Computed values

transition-state theory with Eckart tunneling on PBE0-D3(BJ)//ωB97X-D3(BJ) gives Al(C$_2$H$_5$)$_3$ + HCl → Al(C$_2$H$_5$)$_2$Cl + C$_2$H$_6$ (gas-phase protonolysis) (remark: the same calculation in ωB97M-V missed its lab check on rates; overstated, as the saddle lies below the reactants) a log10 of the rate constant in cm³ molecule⁻¹ s⁻¹ (100 °C, high-pressure limit) of -10.9, a log10 of the rate constant in cm³ molecule⁻¹ s⁻¹ (200 °C, high-pressure limit) of -11.3, a log10 of the rate constant in cm³ molecule⁻¹ s⁻¹ (300 °C, high-pressure limit) of -11.6 and a log10 of the rate constant in cm³ molecule⁻¹ s⁻¹ (400 °C, high-pressure limit) of -11.8.
r2SCAN+rVV10 predicts that vacancy-compensated Al-doped Hf$_{0.5}$Zr$_{0.5}$O$_2$ (monoclinic, P21/c) with 6.25% Al on cation sites and 1.56% vacancies on O sites (Hf$_{15}$Zr$_{15}$Al$_2$O$_{63}$ SQS supercell, one configuration, matched to the polar phase's (111) plane at -1% biaxial strain, own lowest-energy orientation) (remark: the monoclinic phase is strongly distorted) has a mean Born effective charge of Al of 3.25 e, a mean Born effective charge of Hf of 5.16 e, a mean Born effective charge of Zr of 5.26 e and a mean Born effective charge of O of -2.58 e.
HSE06 predicts that a complex of a vacant Ga site and a vacant P site in GaP (ground-state structure at each charge state q) (remark: not checked against measurements) has a transition level above valence band (+1/0) of 0.38 eV, a pressure coefficient of the transition level's height above the valence band (+1/0) of -23 meV/GPa and a pressure coefficient of the transition level's depth below the conduction band (+1/0) of 3 meV/GPa.
r2SCAN+rVV10 gives Cr on W's site in free-standing monolayer 2H-WSe2 (remark: such values missed their lab check) a transition level above valence band (0/-1) of 1.42 eV, a transition level below conduction band (0/-1) of 0.28 eV, a transition level relative to the vacuum level (0/-1) of -3.93 eV, a transition level above valence band (-1/-2) of 2.36 eV, a transition level below conduction band (-1/-2) of -0.66 eV and a transition level relative to the vacuum level (-1/-2) of -2.99 eV.
r²SCAN gives an O atom (bonded to 4 In; 3.77 Å from the defect) at interstitial H (charge +1; as a hydroxyl; nearest metals In at 2.4 Å, In at 2.6 Å, In at 2.7 Å, Zn at 2.7 Å and In at 3.1 Å) in amorphous In-Ga-Zn oxide (In:Ga:Zn = 4:1:1) (remark: not checked against measurements; a learned potential made the glass; without the cell's charged background, about 0.2 eV higher per unit of positive charge; with the core hole its sign may differ) an initial-state O 1s binding-energy shift (relative to its element's mean in the defect-free film) of -0.08 eV and an initial-state O 1s binding-energy shift (relative to the same atom without the defect) of 0.18 eV.
ωB97X-D3(BJ) gives gaseous EtC≡CEt (name: 3-hexyne) a C-H bond length of 1.101 Å, a shortest C-C bond length of 1.210 Å and a longest C-C bond length of 1.533 Å.
PBEsol predicts that polar orthorhombic (Pca21) ZrO2 with Ge on 12.5% of the cation sites, with the dopants filling adjacent cation planes in turn, normal to the polar phase's a axis (stress-free, Zr28Ge4O64 cell, uniform polarization reversal through the tetragonal structure) (remark: the same calculation in r2SCAN+rVV10 missed its lab check; real films switch at far lower fields) has an intrinsic coercive field from the path's steepest slope (forward) of 18.5 MV/cm and an intrinsic coercive field from the path's steepest slope (backward) of 15.0 MV/cm.
r2SCAN+rVV10 on rescaled rev-vdW-DF2 geometries predicts that iodine substituted for one titanium atom lying 4.2 Å beneath the aluminum-terminated (110) surface of gamma TiAl (indices in the basis of the four-atom cell's lattice vectors) (remark: the same calculation in rev-vdW-DF2 missed its lab check on pure metals; the slab may have a lower magnetic state) has a substitution energy (I taken from gaseous HI minus ½ H2, Ti returned to solid Ti) of 3.09 eV.